Calculated properties

According to MACE-MPA-0 (machine-learned potential), YFe2Ga2C (P4/mmm) (remark: without LO-TO splitting) has a highest zone-center phonon frequency of 528 cm-1. According to PET-OMat-S+D3(BJ) (machine-learned potential), monoclinic MoW2S6 (Cm, #8) (-1.2% (001) biaxial strain) (remark: without LO-TO splitting) has a highest zone-center phonon frequency of 441 cm-1. At the SevenNet-l3i5 (machine-learned potential) level, hexagonal ZnLuIn (P-62m, #189) (using the MgLuZn cell parameters) (remark: without LO-TO splitting) shows a highest zone-center phonon frequency of 160 cm-1. At the PET-OMAD-S (machine-learned potential) level, orthorhombic WYO4 (Cmmm, #65) ((001) plane strained biaxially by -3%, remaining dimensions unchanged) (remark: without LO-TO splitting) shows a highest zone-center phonon frequency of 847 cm-1.